Calculated properties

Crystal, Symmetry, Case, Method, Calculated E_g [eV], measured
Pb₂TiZrO₆, "P4mm, tetragonal", -, SCAN, 2.16, -
CdHgZn₂S₄, "P4̄2m, tetragonal", -, vdW-DF-cx, 1.04, -
RbKLi₂Te₂, "P4mm, tetragonal", -, hybrid DFT (HSE06), 3.15, -
BaSrAu2, P4/mmm, -, hybrid DFT (HSE06), 0.00, -
CaF2-type nickel disilicide, -, -1% isotropic strain within the (001) plane, DFT (LDA), 0.00, -
cadmium(II) selenide, "P4₂/mnm, tetragonal", same cell size and shape as CdS, DFT (PBEsol), 0.90, unstrained CdSe (phase not stated): band gap = 1.83 eV (4.2 K)
HfNbTa₂Ge₂, "Cmcm, orthorhombic", at 5 GPa, hybrid DFT (HSE06), 0.00, -
copper zinc tin sulphide, "I4̄, tetragonal", +1% [001] uniaxial strain, HSE12s, 1.75, -